| crystal | symmetry | case | functional | remark | highest phonon wavenumber at q = 0 (without LO–TO splitting) [cm⁻¹] |
|---|---|---|---|---|---|
| rhombohedral strontium palladium hydride (SrPdH<sub>2</sub>) | R-3m | at the lattice parameters of BaPdH<sub>2</sub> | PET-OMat-S (machine-learned potential) | without LO-TO splitting | 1770 |